* NaFeGe2O6 in C2/c, (001) surface, 7.9 Å film: DFT-HSE06 (remark: not the ground state) net magnetization 0.50 μB per atom
* orthorhombic CuTaV in Cmmm, #65: DFT (LDA) N(E) within ~0.4 eV of EF 0.873 states/eV per atom
* CoNi2 in I41/amd: PET-OMat-S (machine-learned potential) ΔEf 0.00 eV atom⁻¹
* cubic AlFe2Mo in Fm-3m, #225: DFT (LDA) (remark: not the ground state) N(E) within ~0.2 eV of EF 1.074 states/eV per atom, mean carrier speed at the Fermi energy 1.747 10⁵ m/s, spin polarisation near the Fermi level 58.18 %, highest spin moment of any atom 0.366 μB
* orthorhombic SeTeV3 in Cmcm, #63: r2SCAN+D3(BJ) ΔEf -0.42 eV atom⁻¹
* trigonal InSe3Y in P3m1, #156, ultrathin sheet, 1 ML: r2SCAN+D3(BJ) cleavage energy Ecl 0.39 J/m²
* monoclinic LiNaSe2Zn (110) in C2/m, #12, 15.2 Å thick film: optB88-vdW E_vac − E_VBM 5.27 eV
* WMoS3Se in Pm, sheet, 1 layer: PBE0@PBE computed energy gap 2.97 eV
* ScAlGe in P4/nmm, (100) surface, 7.7 Å film: HISS N(E) within ~0.2 eV of EF 0.429 states/eV per atom
* tetragonal Ag6GaPt in P4/mmm, #123: DFT-r2SCAN N(E) within ~0.4 eV of EF 0.285 states/eV per atom, mixing energy relative to PtAg3 and GaAg3 in the Pm-3m structure -14.52 meV/atom
* monoclinic Ag8Sn3 (100) in C2/m, #12, 13.6 Å thick film: DFT-HSE06 N(E) within ~0.2 eV of EF 0.257 states/eV per atom
* cubic ordered K0.5Rb0.5UO3 in Fm-3m, #225, v_Rb^{0} center, 40-atom host supercell: DFT-PBEsol average displacement of first-nearest-neighbor atoms away from the defect site 0.053 angstrom, largest displacement magnitude among host-lattice atoms 0.053 angstrom
* Ba2F6Ni, film with its surfaces parallel to the (0001) planes, thickness: approx. 9 Å, indexing: ordered cell, substitution: Ca for outermost Ba: HISS highest spin moment of any atom 1.785 μB
* orthorhombic MoS8TaTi2 in Imm2, #44: GFN1-xTB (tight binding) (remark: doubtful: it relaxed to a cell whose proportions differ from the given one's by over 8%) N(E) within ~0.4 eV of EF 0.612 states/eV per atom
* trigonal ordered Cs0.5Rb0.5ZnP (11-20) in P-3m1, #164, 4.1 Å thick film: DFT-HSE06 average nearest-neighbour interatomic distance 2.632 angstrom, slab thickness between the outermost nuclei 4.562 angstrom, min. internuclear distance 2.216 angstrom
* La2PdCuGe2 in P-6m2: DFT-r2SCAN unit-cell edge length a 4.313 angstrom, c 8.451 angstrom
* tetragonal La3N6W2 in I4/mmm, #139, La_i^{0} center, 33-atom host supercell: r2SCAN+SOC N(E) within ~0.4 eV of EF 0.307 states/eV per atom
* hexagonal FeNi6Pd in P-6m2, #187, Co_Ni center (site 1 of 2), on 1 of 18 sublattice sites: DFT-PBEsol N(E) within ~0.4 eV of EF 1.179 states/eV per atom, spin polarisation near the Fermi level -63.14 %, total spin moment ms of the cell 22.41 μB, highest spin moment of any atom 2.903 μB
* M-GdO4Ta, Ir_Ta center, on 1 of 4 sublattice sites: r2SCAN-L (remark: doubtful: the run may have ended in a false, metastable or unconverged electronic or spin state) total spin moment ms of the cell 28 μB
* triclinic Al2Cu8Ga in P-1, #2, Ni_Cu center (site 3 of 4), on 1 of 24 sublattice sites: HSE12 N(E) within ~0.4 eV of EF 0.202 states/eV per atom
* tetragonal O4SiZn2 (100) in I-42m, #121, 11.8 Å thick film: DFT (LDA) E_vac − E_VBM 8.00 eV
* hexagonal Co3Sc2Si in P63/mmc, #194, Ge_Si center, on 1 of 6 sublattice sites: DFT-r2SCAN N(E) within ~0.4 eV of EF 0.950 states/eV per atom
* triclinic Mo3NbSe6Te2 in P1, #1, Sb_Se center (site 1 of 6), on 1 of 12 sublattice sites: r2SCAN+D3(BJ)-ATM (remark: doubtful: it includes the strain energy of another functional's geometry) substitution energy E_sub 1.80 eV
* orthorhombic CaMg3O4 in Pmmm, #47, v_O^{0} center (site 3 of 3), pure-element reservoirs, 32-atom supercell: DFT (LDA) (remark: doubtful: it includes the strain energy of another functional's geometry) defect formation enthalpy ΔHf 7.13 eV